At the r2SCAN meta-GGA level, MgHf3C4 in Pm-3m shows a cell volume per atom of 12.4 Å3/atom.
According to r2SCAN meta-GGA, CaO₂ (calcium peroxide) in C2/c has a cell volume per atom of 12.4 Å3/atom.
At the PET-OMat-S (machine-learned potential) level, Cd₂SnTe₅Zn₂ in R3m (remark: without LO-TO splitting) shows a top zone-centre optical mode of 166 1/cm.
According to HSE06 hybrid DFT, CNNb₂ in P6₃/mmc has a density of electronic states g(E) within roughly 0.2 eV on either side of the Fermi level of 0.303 states/eV per atom.